r2SCAN+rVV10 predicts that the reaction AlMe2(OiPr) → AlMe(OiPr)* + Me* (dissociative adsorption) on bare anatase TiO2(101) (1.16 nm² cell) has a length of the newly formed Al–O bond in the product of 1.82 Å and a length of the newly formed C–Ti bond in the product of 2.08 Å.